Computed values

trigonal Au₄In₃Sb₃ (space group P3m1), -2% biaxial strain in the (0001) plane / DFT-r2SCAN / strain normal to the (0001) plane 2.487 %